Simulation summary

antiperovskite Sc3InN in Pm-3m, No. 221, ε_[111] = -1%, uniaxial by r²SCAN+D3(BJ) => electronic density of states near the Fermi level (within about 0.2 eV) 0.461 states/eV per atom, strain energy 1.228 meV per atom, longitudinal stress in uniaxial tension (+) or compression (−) -2.279 GPa
cubic Ti3Ag in Pm-3n, No. 223, under biaxial strain of -3% in the (001) plane by r²SCAN+SOC => electronic density of states near the Fermi level (within about 0.2 eV) 1.103 states/eV per atom, strain energy 25.52 meV per atom, average in-plane stress (tensile positive) -8.601 GPa
orthorhombic Ca2Al2In in Immm, No. 71, in the Ca2Zn2In lattice by r²SCAN+SOC => electronic density of states near the Fermi level (within about 0.2 eV) 0.578 states/eV per atom
monoclinic ZrW2N3 in Cm, No. 8 by PBEsol => electronic density of states near the Fermi level (within about 0.2 eV) 0.318 states/eV per atom, VRH shear modulus G 196.7 GPa, Hill Young's modulus EH 494.9 GPa, direction-averaged Drude plasma frequency 3.938 eV, product of resistivity and electron mean free path, averaged over directions 15.07 10⁻¹⁶ Ω m², Poisson's ratio (Voigt–Reuss–Hill average) 0.258
trigonal Sc2S in P-3m1, No. 164, ε_[1-100] = +2.4%, uniaxial by HSE06 => electronic density of states near the Fermi level (within about 0.2 eV) 0.802 states/eV per atom, avg. Fermi velocity vF 2.865 10⁵ m/s, strain energy 2.689 meV per atom, longitudinal stress in uniaxial tension (+) or compression (−) 2.460 GPa
Nb4TiMo in P-3m1 by r2SCAN => electronic density of states near the Fermi level (within about 0.2 eV) 1.230 states/eV per atom, direction-averaged Drude plasma frequency 6.143 eV, intraband plasma energy for polarisation parallel to the basal plane 6.111 eV, intraband plasma energy for polarisation parallel to the c axis 6.206 eV, product of resistivity and electron mean free path, averaged over directions 6.349 10⁻¹⁶ Ω m², basal-plane resistivity scaling figure of merit (ρ0λ) 6.418 10⁻¹⁶ Ω m²
tetragonal Ti3Mo2Pt in P4/mmm, No. 123, pressure: 4 GPa by r2SCAN => electronic density of states near the Fermi level (within about 0.2 eV) 0.947 states/eV per atom
tetragonal Ba2SrInO in P4/mmm, No. 123 by PBEsol => electronic density of states near the Fermi level (within about 0.2 eV) 0.708 states/eV per atom, VRH shear modulus G 22.07 GPa, Hill Young's modulus EH 55.44 GPa, stiffness matrix element C11 62.88 GPa, stiffness matrix element C12 16.00 GPa, stiffness matrix element C13 30.26 GPa
rhombohedral Hf2V3Rh in R-3m, No. 166 by OFR2 => electronic density of states near the Fermi level (within about 0.2 eV) 0.612 states/eV per atom
monoclinic ZrNbVN3 in Cm, No. 8 by r2SCAN => electronic density of states near the Fermi level (within about 0.2 eV) 0.535 states/eV per atom, direction-averaged Drude plasma frequency 2.880 eV, product of resistivity and electron mean free path, averaged over directions 16.39 10⁻¹⁶ Ω m²
monoclinic Ta2VCo2Ru in C2/m, No. 12 by TASK => electronic density of states near the Fermi level (within about 0.2 eV) 0.965 states/eV per atom
orthorhombic BiInSb2Te6 in Imm2, No. 44 by PBEsol (remark: doubtful) => electronic density of states near the Fermi level (within about 0.2 eV) 0.461 states/eV per atom
tetragonal W4Ag in I4/m, No. 87 by LDA (remark: doubtful: the average over energy may be far from the value at the Fermi level itself, and can even change the other way) => electronic density of states near the Fermi level (within about 0.2 eV) 0.776 states/eV per atom
tetragonal LaCu4Zn2 in I4/mmm, No. 139 by rMS-RPBEl => electronic density of states near the Fermi level (within about 0.2 eV) 0.421 states/eV per atom
tetragonal CaSr3Zn2 in P4mm, No. 99 by PBEsol => electronic density of states near the Fermi level (within about 0.2 eV) 0.779 states/eV per atom, VRH shear modulus G 15.16 GPa, Hill Young's modulus EH 36.90 GPa, stiffness matrix element C11 46.21 GPa, stiffness matrix element C12 8.89 GPa, stiffness matrix element C13 13.15 GPa
tetragonal HfPd2Ag in P4/mmm, No. 123 by LDA (VWN) => electronic density of states near the Fermi level (within about 0.2 eV) 0.723 states/eV per atom, avg. Fermi velocity vF 4.042 10⁵ m/s